Simulation summary

AlIn₅P₂As₃Sb [Cm, #8] / PBEsol / energy of mixing from In6P2As3Sb and Al6P2As3Sb in the Cm structure: 11.91 meV/atom